DFT results

Calculations on the etch step (*Si)3SiH + CF2(g) → (*Si)2SiH-CF2-*Si (CF2 inserting into the Si-Si back bond) on Si(111) with a full layer of H, one on each top Si atom (1.15 nm² cell) with rev-vdW-DF2//r2SCAN+rVV10 (remark: r2SCAN+rVV10 missed its lab check on barriers) yield an activation barrier relative to the adsorbed state of 0.43 eV, a relative energy of the transition state, with the separated reactants as zero of 0.32 eV, an activation energy of the reverse reaction of 1.44 eV and an overall barrier (largest rise from any state to a later one) of 0.43 eV.
Calculations on the reaction B(C2H5)3(g) + H* → B(C2H5)2* + C2H6(g) (exchange with a surface group; the molecule's C atom bonds to the surface group's H atom, and the rest of the molecule stays on the surface) at a surface N adatom on H-covered GaN(0001)-2×2 with N adatoms (1.05 nm² cell) with RPBE//r2SCAN+rVV10 (remark: not checked against measurements; a higher saddle may lie on the way) yield a barrier height with respect to an intermediate of 1.47 eV, a ΔE‡ measured from the infinitely separated reactants of 1.04 eV and a reverse reaction barrier measured from an intermediate of 1.80 eV.
Calculations on the reaction N-H* + SiH(NMe2)3 → N-SiH(NMe2)2* + HNMe2 (first ligand exchange) on β-Si3N4(0001) with 6.0 NH2 and 6.0 NH per nm² (1.50 nm² cell) with r2SCAN+rVV10 (remark: this method missed its lab check on barriers) yield an activation barrier relative to the adsorbed state of 1.46 eV, a ΔE‡ measured from the infinitely separated reactants of 0.84 eV, a reverse barrier height with respect to the products in their adsorbed state of 1.70 eV and an effective energy barrier including the desorption step (largest climb from any state to any later state) of 1.46 eV.
Calculations on the etch step (*O)2SiF2 + CH2F2(g) → (*O)SiF3 + *OCH2F (CH2F2 breaking the Si-O back bond; once the site has reacted with 1 HF) on α-cristobalite SiO2(101) surface with 4.9 single silanols/nm² (1.63 nm² cell) with HSE06-D3(BJ)//r2SCAN+rVV10 with a CCSD(T) cluster correction (remark: r2SCAN+rVV10 missed its lab check on barriers) yield an activation barrier relative to the adsorbed reactants of 2.62 eV, a transition-state energy minus the sum of the isolated reactant energies of 2.31 eV, a reverse barrier height of 2.38 eV and an overall energy barrier (largest rise from any state to a later one) of 2.62 eV.
Calculations on the reaction C2H4(g) → C2H4* (addition to dangling bonds; one C atom bonds to each site) at the two atoms of one dimer (bare Ge and bare Ge) on otherwise hydrogen-terminated Si(001) 2x1 surface (2.36 nm² cell) with r2SCAN+rVV10 (remark: this method missed its lab check on barriers) yield an activation barrier relative to the adsorbed state of 0.29 eV, a ΔE‡ measured from the infinitely separated reactants of -0.41 eV and an activation energy of the reverse reaction of 1.19 eV.
With RPBE//r2SCAN+rVV10, we obtain for the reaction C (second layer) + Si (top layer) → C (top layer) + Si (second layer) (direct exchange between the top two layers; the two bonded atoms swap places directly, with no adatom or vacancy to help) on biaxially strained (+1.5%) clean Si(001)-(2×1) (2.44 nm² cell) (remark: not checked against measurements) a barrier height with respect to an intermediate of 1.62 eV, an activation energy of the reverse reaction of 2.07 eV and an overall energy barrier (largest rise from any state to a later one) of 1.63 eV.
Calculations on the reaction WCl4* → WCl3* + Cl* (further dissociation; following WCl5 → WCl4* + Cl*; the grafted W is bonded to four W of the surface) on bare W(110) (1.13 nm² cell) with rev-vdW-DF2//r2SCAN+rVV10 (remark: not checked against measurements) yield an activation energy of 0.01 eV.
Calculations on the etch step *OH + *OH → *O + H2O(g) (H2O forming from OH and a neighbouring OH; once the site has reacted with 2 HF) on unmodified α-Al2O3(0001) surface (1.37 nm² cell) with r2SCAN+rVV10 (remark: not checked against measurements; the initial surface may have a lower form) yield an activation energy of 1.55 eV and an energy barrier of the back reaction from the adsorbed products of 0.03 eV.
With RPBE//r2SCAN+rVV10, we obtain for the reaction ZnEt2 → C4H9Zn* + H* (by C-H scission, on the surface's metal atoms; ZnEt2 = diethylzinc) on clean TiN(100) (1.16 nm² cell) (remark: r2SCAN+rVV10 missed its lab check on barriers) an activation energy from the adsorbed state of 1.92 eV and a transition-state level, with the zero of energy at the separated reactants of 2.25 eV.
With HSE06-D3(BJ)//r2SCAN+rVV10, we obtain for the reaction NH3(g) + CH3* → NH2* + CH4(g) (exchange with a surface group; the molecule's H atom bonds to the surface group's C atom, and the rest of the molecule stays on the surface) at a surface B atom next to Ga on (0001) surface of GaN, hydrogen-terminated away from the reaction site (H on three top atoms in four, a neighbouring Ga bears H, 1.05 nm² cell) (remark: not checked against measurements) an activation barrier relative to the adsorbed state of 2.05 eV, a ΔE‡ measured from the infinitely separated reactants of 0.13 eV and a reverse barrier height with respect to the products in their adsorbed state of 1.21 eV.
With optB88-vdW//r2SCAN+rVV10, we obtain for the reaction Hf(NEtMe)4 → C12H31HfN4* + H* (by C-H scission; Hf(NEtMe)4 = tetrakis(ethylmethylamido)hafnium) on Ru(0001) (clean surface) (1.01 nm² cell) (remark: r2SCAN+rVV10 missed its lab check on barriers; crowded by its periodic images) an activation energy from the adsorbed state of 0.47 eV and a transition-state level, with the zero of energy at the separated reactants of -2.62 eV.
With rev-vdW-DF2//r2SCAN+rVV10, we obtain for the ligand transfer F* + Hhfac → hfac* + HF, which hands hfac to a top Y atom (originally bonded to 8 F) on YF3(010) (1.66 nm² cell) (remark: r2SCAN+rVV10 missed its lab check on barriers) an activation barrier relative to the adsorbed state of 0.64 eV, a relative energy of the transition state, with the separated reactants as zero of -0.26 eV and an energy barrier of the back reaction from the adsorbed products of 0.15 eV.
Calculations on the etch step *TaCl3 + *Cl → TaCl4(g) (the Ta is an adatom, and takes Cl from the terrace) on Ta(110) with 0.8 Cl per nm² on its terrace (1.23 nm² cell) with r2SCAN+rVV10 (remark: not checked against measurements; a higher saddle may lie on the way; its electronic state is in doubt) yield an activation energy of 0.80 eV and an energy barrier of the back reaction from the adsorbed products of 0.05 eV.
Calculations on the reaction O-H* + O-AlEt2* → (O)2AlEt* + C2H6 (later ligand exchange; following O-H* + AlEt3 → O-AlEt2* + C2H6; the grafted Al is bonded to one O and one OH of the surface) on a-InGaZnO4 with 6.9 OH/nm² (1.16 nm² cell) with HSE06-D3(BJ)//r2SCAN+rVV10 (remark: r2SCAN+rVV10 missed its lab check on barriers; one patch of a glass that a learned potential made; other bonds change too; the products lie above the transition state; the saddle covers only part of the step) yield an activation energy from the start of the reaction path of 1.02 eV and an effective energy barrier including the desorption step (largest climb from any state to any later state) of 1.23 eV.
Calculations on the etch step (*Ge)2(*GeH)GeH + HF(g) + H2O(g) → (*Ge)2(*GeH)GeF + H2(g) + H2O(g) (HF replacing H, with H2O as the proton's relay) on (100) germanium with a 2×1 dimer reconstruction and every dimer atom singly H-terminated (1.28 nm² cell) with RPBE//r2SCAN+rVV10 (remark: r2SCAN+rVV10 missed its lab check on barriers) yield an activation barrier relative to the adsorbed reactants of 1.24 eV, a transition-state energy minus the sum of the isolated reactant energies of 1.22 eV and an energy barrier for the back reaction from the adsorbed product complex of 1.56 eV.
With ωB97M-V//r2SCAN+rVV10, we obtain for the reaction C3H9OSi* + H* → C3H10OSi at a full inhibitor layer of (dimethylamino)trimethylsilane (bound by SiMe3(NMe2) + H* → SiC3H9* + C2H7N; 3.0 per nm²) on m-ZrO2(-111) hydroxylated with 4.5 bridging OH nm⁻² (1.33 nm² cell) (remark: r2SCAN+rVV10 missed its lab check on layers' densities and losses) an activation barrier of 0.71 eV, an energy of reaction to the adsorbed products of 0.67 eV, a reaction energy to the separated products of 2.18 eV and a gaseous product desorption energy of 1.51 eV.